When an F atom (in F4W; bonded to W; one of 3 alike) of reacted WF6 (split into F4W (on Al and O) and 2 × F (on Al)) on bare α-Al2O3(0001) (coverage 0.73 per nm²) is calculated with r²SCAN ΔSCF on r²SCAN+rVV10 geometries (remark: not checked against measurements; other products may be lower), the initial-state part of the F 1s shift (relative to F bonded to W in gaseous WF6) is -1.33 eV.
When the Va<sub>N</sub>–Va<sub>Si</sub> center in β-Si<sub>3</sub>N<sub>4</sub> (charge 0, spin 1/2, on the N site with 3 Si at a mean 1.73 Å, about Cs symmetry, nucleus: Si with 4 N at 1.73 to 1.74 Å, 4.04 Å from the atom with the most spin, mean of 2 alike) is calculated with DD-PBE0 on HSE06 geometries, the net spin on the atom (in its Voronoi cell) is 0.003 electrons.
When wurtzite AlN with B on 20.8% of the cation sites (stress-free, one quasi-random Al38B10N48 cell, uniform polarization reversal through the layered hexagonal structure) is calculated with r²SCAN (remark: the same calculation in r2SCAN+rVV10 missed its lab check; real films switch at far lower fields), the intrinsic coercive field from the path's steepest slope (forward) is 33.5 MV/cm and the intrinsic coercive field from the path's steepest slope (backward) is 33.0 MV/cm.
We ran r²SCAN+rVV10 on pristine MgO(100) after adsorption of 5.7 HF/nm² (1.41 nm² cell) (remark: a rebuilt layer, which a real surface needn't reach; from a provisional projection) and found that its mean ICOHP of the intact back bonds to O before the modification (lifted surface Mg bonded to 2 F of the added atoms) is -1.41 eV and its mean ICOHP of the intact back bonds to O after the modification (lifted surface Mg bonded to 2 F of the added atoms) is -1.57 eV.
When a freestanding (001)-oriented monoclinic Hf<sub>0.5</sub>Zr<sub>0.5</sub>O<sub>2</sub> (P21/c) thin film with a thickness of 4 cation layers (Hf and Zr in alternate planes, in-plane lattice relaxed, with areas as cut, bare) is calculated with r²SCAN+rVV10 (remark: not checked against measurements; the film left that phase as it relaxed, and what it became depends on the search), the lower principal in-plane strain from the bulk's lattice (positive if tensile) is -8.39 %, the higher principal in-plane strain from the bulk's lattice (positive if tensile) is 6.52 % and the energy gained by relaxing the in-plane lattice is 242.6 meV per cation.
We ran transition-state theory on r²SCAN+rVV10 on the reaction O-[C3H9Si]* + CoCp2 → O-Co(C5H5)* + [C3H9Si]C5H5 (CoCp2 = bis(cyclopentadienyl)cobalt) at a full inhibitor layer of (dimethylamino)trimethylsilane (bound by SiMe3(NMe2) + H* → SiC3H9* + C2H7N; 2.8 per nm²) on amorphous SiO<sub>2</sub> with 4.1 OH per 100 Å² of surface (1.45 nm² cell, gas at 10 Pa) (remark: not checked against measurements; from a constrained structure, not a true saddle; one patch of a glass that a learned potential made; the final products' energy is unknown; the slab has a lower form; with estimated vibrations) and found that its log10 of the net rate per site in s⁻¹, ignoring competing reactions (150 °C) is -37.4, its log10 of the net rate per site in s⁻¹, ignoring competing reactions (250 °C) is -30.5 and its log10 of the net rate per site in s⁻¹, ignoring competing reactions (350 °C) is -25.7.
When W on In's site next to a vacancy of In in InGaZnO4 (P2/m) (Ga and Zn ordered in rows, charge 0, on the In site with 6 O at 2.15 to 2.21 Å and the In site with 6 O at 2.17 to 2.23 Å, atom: O with 1 W at 1.83 Å, 1 Ga at 2.07 Å and 1 In at 2.43 Å, 1.8 Å from the defect) is calculated with r²SCAN ΔSCF (remark: such values missed their lab check), the core-level O 1s binding-energy shift (relative to the same site in the perfect crystal) is 0.87 eV, the core-level O 1s binding-energy shift (relative to the mean over O's sites in the perfect crystal) is 0.77 eV, the initial-state part of the O 1s shift (relative to the same site in the perfect crystal) is 1.08 eV and the final-state (screening) part of the O 1s shift (relative to the same site in the perfect crystal) is -0.21 eV.
When an O atom (bonded to 1 In and 2 Ga at 1.87 to 2.39 Å) in In-Ga-Zn oxide (amorphous, 1:4:1 metal atomic ratio) (defect-free, quenched sample 1) is calculated with LAK on r²SCAN geometries (remark: such values missed their lab check; a learned potential made the glass), the quadrupole coupling C_Q of ¹⁷O is 4.48 MHz.
We ran PBE0-D3(BJ)//ωB97X-D3(BJ) on the gas-phase dissociative electron attachment e⁻ + Mo(CO)3(PMe3) → Mo(CO)2(PMe3)⁻ + CO (remark: not checked against measurements) and found that its thermochemical threshold energy at 0 K is 1.21 eV.
We ran a collision-limit estimate on ωB97M(2)//PBE0-D3(BJ) on the gas-phase reaction Ga(thd) → Ga + thd (thd: 2,2,6,6-tetramethyl-3,5-heptanedionato) (remark: not checked against measurements) and found that its log10 of an upper bound on the high-pressure rate constant in s⁻¹ (200 °C) is -29.9, its log10 of an upper bound on the high-pressure rate constant in s⁻¹ (300 °C) is -21.5 and its log10 of an upper bound on the high-pressure rate constant in s⁻¹ (400 °C) is -15.6.
When the gas-phase dissociation i-Si4H10⁺ → Si(SiH3)3 + H⁺ is calculated with ωB97M-V//ωB97X-D3(BJ) (remark: not checked against measurements), the dissociation energy at 0 K is 8.12 eV.
We ran HSE06 on r²SCAN geometries on an O atom (bonded to 1 In and 2 Ga at 1.86 to 2.14 Å) in amorphous ternary oxide containing indium and gallium in a mole ratio of 1 to 5 (defect-free, quenched sample 2) (remark: such values missed their lab check; a learned potential made the glass; the sign means little, as η is near 1) and found that its quadrupole coupling C_Q of ¹⁷O is 5.81 MHz.
We ran HSE06 (partly with r²SCAN force constants) + T-matrix and Boltzmann transport on Ge<sub>C</sub> in diamond (C) (neutral, 1e20 defects/cm³) (remark: the same calculation in r2SCAN missed its lab check) and found that its reduction of the lattice thermal conductivity at 300 K is 76 % and its added thermal resistivity at 300 K is 1.2 m K/kW.
We ran RPBE//PBE0-D3(BJ) on the gas-phase reaction Hdmpd → CH3C(CH3)CHCCH2 + CH3 (Hdmpd: 2,4-dimethyl-1,3-pentadiene, dmpd: 2,4-dimethylpentadienyl) and found that its reaction enthalpy at 298 K is 305.8 kJ/mol.
When Mg and Zr co-doped wurtzite GaN (8.33% and 8.33% of cation sites, respectively) ((0001) film at -2% biaxial strain, one quasi-random Ga40Mg4Zr4N48 cell) is calculated with r²SCAN+rVV10 (remark: not checked against measurements), the longitudinal sound speed along c at open circuit is 7.90 km/s.
When a free-standing (011) film of 6 cation layers cut from monoclinic (P21/c) HfO2 (bare) is calculated with r²SCAN+rVV10 (remark: not checked against measurements), the surface energy (mean of both faces) is 1.98 J/m2, the energy relative to the bulk monoclinic (P21/c) phase is 766.7 meV per cation and the magnitude of the difference between its faces' vacuum levels is 0.00 eV.
When the gas-phase DEA reaction WHF<sub>4</sub> + e⁻ → WF<sub>4</sub> + H⁻ is calculated with ωB97M-V//ωB97X-D3(BJ) (remark: not checked against measurements), the thermochemical threshold energy at 0 K is 1.52 eV.
We ran optB88-vdW//r²SCAN+rVV10 on the reaction HfCpCl3 → Hf(C5H5)Cl2* + Cl* (HfCpCl3 = trichloro(cyclopentadienyl)hafnium) at a full inhibitor layer of (dimethylamino)trimethylsilane (bound by SiMe3(NMe2) → SiC5H14N* + ½ H2; 1.9 per nm²), less one molecule per cell, on clean (0001) surface of ruthenium (1.57 nm² cell) (remark: not checked against measurements) and found that its reaction energy (from the separated reactants to the adsorbed products) is -2.50 eV.
We ran r²SCAN on HSE06 geometries on B on Ga's site next to interstitial N in wurtzite GaN (P63mc) (charge +1, spin 1, about Cs symmetry, nucleus: N with 4 Ga at 1.89 to 1.94 Å, 2.77 Å from the atom with the most spin) and found that its quadrupole coupling eQVzz/h of ¹⁴N is 0.47 MHz and its net spin on the atom (in its Voronoi cell) is 0.047 electrons.
We ran HSE on Se<sub>Ge</sub> in Ge-I (net spin 1 μB at charge +1 and 0 μB at charge 0) (remark: such values missed their lab check) and found that its emission width at 0 K (electron capture at charge +1) is 0.03 eV and its emission width at 0 K (hole capture at charge 0) is 0.04 eV.
When the aqueous cleavage of the Si-Si bond of Si(SiH3)F2-SiH3 (a cluster model of silicon) by F⁻ (3 further explicit waters, etchant at 1 mol/L, associative path) is calculated with LC-ωPBE-D3(BJ)/SMD//B3LYP-D4 (remark: this method missed its lab check), the Gibbs energy of the reactant complex relative to the separated reactants (25 °C) is 33.3 kJ/mol, the Gibbs energy of the first intermediate relative to the separated reactants (adduct, 25 °C) is -1.6 kJ/mol, the Gibbs energy of the second intermediate relative to the separated reactants (with the bond broken and a new group on the center, 25 °C) is 70.5 kJ/mol, the Gibbs energy of the third transition state relative to the separated reactants (Si-O forms and H transfer, 25 °C) is 72.6 kJ/mol and the Gibbs energy of the product complex relative to the separated reactants (25 °C) is -110.4 kJ/mol.
We ran transition-state theory on rev-vdW-DF2//r²SCAN+rVV10 on the reaction Ru(tmm)(CO)3 → Ru(tmm)(CO)2* + CO (Ru(tmm)(CO)3 = tricarbonyl(trimethylenemethane)ruthenium) at a full inhibitor layer of bis(dimethylamino)dimethylsilane (bound by SiMe2(NMe2)2 + H* → SiC4H12N* + C2H7N; 1.4 per nm²) on Cu native-oxide surrogate, Cu<sub>2</sub>O(100) with 5.6 bridging OH per square nanometer (1.43 nm² cell, gas at 10 Pa) (remark: not checked against measurements; with estimated vibrations) and found that its Arrhenius activation energy of the reaction from the adsorbed state (250 °C) is 1.85 eV, its log10 of the rate constant of the reaction from the adsorbed state in s⁻¹ (250 °C) is -5.5, its log10 of the reverse rate constant in s⁻¹ (250 °C) is 10.5 and its log10 of the reaction probability per collision (250 °C) is -19.3.
When a (211)-oriented surface of Si (#227) (18.9 Å slab, relaxed in the 1×1 cell, a cut that shares one atomic plane's atoms between the two sides) is calculated with r²SCAN (remark: may depend on the slab's thickness; the slab may have begun to change phase, so it may depend on the thickness; on a k-mesh that may miss the band edges), the calculated band gap of the slab (with its surface states) is 0.30 eV.
When wurtzite Al<sub>0.67</sub>Sc<sub>0.33</sub>N doped with 8.33% La on the cation sites ((0001) film at -2% biaxial strain, one quasi-random Al28Sc16La4N48 cell, uniform polarization reversal through the layered hexagonal structure) is calculated with r²SCAN+rVV10, the volume per cation site (at the transition state) is 22.03 Å³, the c/a ratio (at the transition state) is 1.465 and the calculated band gap (at the transition state) is 1.57 eV.
When a 5-layer stack of MoS2 in AbA BcB AbA BcB CbC stacking (sites lettered from the bottom, anions in capitals) is calculated with rev-vdW-DF2 with spin-orbit coupling (remark: not checked against measurements), the conduction band minimum relative to the vacuum above (at 0.56 of the way from Γ to K) is -4.628 eV, the share of the conduction band minimum on layer 1 from the bottom is 10 %, the share of the conduction band minimum on layer 2 from the bottom is 22 %, the share of the conduction band minimum on layer 3 from the bottom is 39 %, the share of the conduction band minimum on layer 4 from the bottom is 22 % and the share of the conduction band minimum on layer 5 from the bottom is 6 %.
We ran r²SCAN+rVV10//rev-vdW-DF2 on Al(CH<sub>3</sub>)<sub>2</sub>(a) + WO<sub>2</sub>Cl<sub>2</sub>(a) → Al(CH<sub>3</sub>)<sub>2</sub>Cl(a) + WO<sub>2</sub>Cl(a) on a W(110) surface (remark: the same calculation in rev-vdW-DF2 missed its lab check; a pose with a barely broken bond is lower; only an estimate, as no saddle converged) and found that its activation barrier from the separately adsorbed reactants is 0.11 eV.
We ran scalar-relativistic r²SCAN on an isolated Mg⁰–Pt⁰ atom pair (lowest electronic state found, relative to the separate atoms) (remark: not checked against measurements) and found that its interaction energy (0.25 Å apart) is 8846.5 eV, its interaction energy (0.3 Å apart) is 5654.2 eV, its interaction energy (0.35 Å apart) is 3799.5 eV, its interaction energy (0.4 Å apart) is 2654.3 eV, its interaction energy (0.45 Å apart) is 1897.3 eV and its interaction energy (0.5 Å apart) is 1376.8 eV.
We ran r²SCAN-D4//PBE0-D3(BJ) on the gas-phase reaction Ge(NHMe)4 → Ge(NHMe)3 + NHMe (remark: not checked against measurements) and found that its bond dissociation enthalpy at 298 K is 295.0 kJ/mol.
We ran HSE on a Si atom (bonded to 1 O at 1.64 Å and 3 Si at 2.30 to 2.38 Å; 3.7 Å from the defect's centre; 2.4 Å into the Si from the interface) at an N vacancy (charge +1; 1.0 Å into the amorphous Si4O5N2 from the interface) in a stack of Si<sub>4</sub>O<sub>5</sub>N<sub>2</sub> on (001) silicon (remark: one small model of the interface; atoms move off their sites) and found that its intrinsic-atomic-orbital (IAO) charge of Si (ground state) is 0.55 e.
We ran r²SCAN+rVV10 on the hydroxylated (0001) face of hexagonal-phase La<sub>2</sub>O<sub>3</sub> in a rearranged configuration with OH, after adsorbing 5.0 molecules of HCl per square nanometer (1.20 nm² cell) (remark: a rebuilt layer, which a real surface needn't reach) and found that its mean Bader charge (added H bonded to 1 O) is 0.58 e and its mean H-O bond length (added H bonded to 1 O) is 0.980 Å.
When the reaction of adsorbed RuCl2(CO)3 with adsorbed SiI3 to form adsorbed RuCl(CO)3 and SiClI3 on CsCl-type RuSi(110) with mixed Ru/Si termination is calculated with rev-vdW-DF2 (remark: this method missed its lab check; further bonds break past the saddle; the top lies below the separated reactants or products), the activation barrier from the separately adsorbed reactants is 0.74 eV.
When the reaction Mo(CH2CHCH2)Cp(CO)2(g) + 8 NH3(g) → Mo(s) + 8 HCN(g) + 2 CO(g) + 13 H2(g) is calculated with CCSD(T) with measured sublimation enthalpies, the reaction enthalpy at 298 K is 13.80 eV.